Simulation summary

crystal  space group  system  method  remark  result
crystal of Cu2O with nitrogen doping of 10^20.7 per cm³, thermally annealed at 600 °C following 1100 °C growth at anion share 0.6 under hydrogen at 10^−2 bar  -  -  VASP (PBEsol)  hydrogen from H2 or its compound with the anion, whichever gives it the lower chemical potential  acceptor ionization energy 0.145 eV; thermodynamic supersaturation 1.04 eV
Rh(111) with a lattice strain of +1.3% (100 °C, 100 Pa)  -  -  Ours   (PBE)  -  energy of the most favorable exchange with the second layer 0.00 eV; O + H activation energy Ea 1.11 eV; OH + H reaction barrier 0.83 eV; log₁₀ of the cleaning time t_clean in s 0.92
Bi2TbO4Cl  P4/mmm, no. 123  -  r2SCAN  -  ΔEf -2.24 eV/atom
Sn2GeS6(0001) slab  P-31m, no. 162  against: ZnO  r2SCAN+rVV10  -  semilocal ionization energy 6.93 eV; χ (semilocal DFT) 5.41 eV